DFT results

Within DFT-PBEsol, Ba substituting for Sr in Sr2SnO4 (space group P42/ncm) (1 in 8) is found to have a substitution energy of 0.23 eV.
Zn substituting for Ga in InGeGaTe3 (space group P3m1) (1 in 4) was studied in r2SCAN+SOC (remark: doubtful: it includes the strain energy of another functional's geometry), where its substitution energy equals -0.03 eV.